{"formula": "MoI4 + SiH2Cl2 → MoHI3 + SiHCl2I (gas-phase ligand exchange)", "xc": "r²SCAN-D4//ωB97X-D3(BJ) (ωB97X-V for some structures)", "remark": "not checked against measurements", "activation enthalpy at 298 K (from separated reactants, triplet path) [kJ/mol]": 87.0}
{"formula": "reaction of SiCl(CH3)3 with CH3SH to form Si(CH3)3(SCH3) and HCl in the gas phase", "xc": "PBE0-D3(BJ)//ωB97X-D3(BJ)", "remark": "the same calculation in ωB97M-V missed its lab check on activation energies", "activation enthalpy at 298 K (from separated reactants, singlet path) [kJ/mol]": 126.1}
{"formula": "gas-phase reaction between SiCl(CH3)3 and atomic O yielding SiCl(CH2)(CH3)2 and OH by abstraction", "xc": "PBE0-D3(BJ)//ωB97X-D3(BJ)", "remark": "the same calculation in ωB97M-V missed its lab check on activation energies", "activation enthalpy at 298 K (from separated reactants, triplet path) [kJ/mol]": 1.8}
{"formula": "SiF3CH2CH3 + Zn(C2H5)2 → SiF2(CH2CH3)2 + Zn(C2H5)F (gas-phase ligand exchange)", "xc": "ωB97M-V//ωB97X-D3(BJ)", "remark": "not checked against measurements", "activation enthalpy at 298 K (from separated reactants, singlet path) [kJ/mol]": 97.4}
{"formula": "addition OsO4(g) + HBr(g) → OsO3(OH)Br(g)", "xc": "PW6B95-D3(BJ)//ωB97X-D3(BJ)", "remark": "not checked against measurements", "activation enthalpy at 298 K (from separated reactants, singlet path) [kJ/mol]": 79.3}
{"formula": "gas-phase ligand exchange Ti(N(CH3)2)3Cp + Al(CH3)3 → Ti(N(CH3)2)2(CH3)Cp + Al(N(CH3)2)(CH3)2", "xc": "PBE0-D3(BJ)//ωB97X-D3(BJ)", "remark": "not checked against measurements; the saddle lies below the separated products", "activation enthalpy at 298 K (from separated reactants, singlet path) [kJ/mol]": -4.8}
{"formula": "the gas-phase silylation NiCl2 + SiH2Cl2 → Ni(SiHCl2)Cl + HCl", "xc": "r²SCAN-D4//ωB97X-D3(BJ)", "remark": "not checked against measurements; the saddle lies below the separated products", "activation enthalpy at 298 K (from separated reactants, triplet path) [kJ/mol]": 75.6}
{"formula": "the gas-phase protolysis GeH2(NH2)2 + NH3 → GeH(NH2)3 + H2", "xc": "ωB97M-V//ωB97X-D3(BJ)", "remark": "this method missed its lab check on activation energies", "activation enthalpy at 298 K (from separated reactants, singlet path) [kJ/mol]": 158.0}